First-principles data

With r2SCAN, we obtain for LaMg2Ga6 (P6/mmm) a bare intraband plasma frequency ħω_p of 3.94 eV, a lowest of the three principal unscreened plasma energies of 3.21 eV, a lowest-energy plasmon of 13.43 eV, a fraction of incident sunlight absorbed by an opaque specimen of 41 %, a fraction of daylight transmitted by a 10-nm-thick film of 14 % and a hyperbolic bandwidth of 0.00 eV.
With r2SCAN, we obtain for La3InAl2 (P-3m1) a bare intraband plasma frequency ħω_p of 3.02 eV, a lowest of the three principal unscreened plasma energies of 2.73 eV, a lowest-energy plasmon of 11.81 eV, a −ε1/ε2 at 633 nm of 0.17, a fraction of incident sunlight absorbed by an opaque specimen of 38 % and a fraction of daylight transmitted by a 10-nm-thick film of 18 %.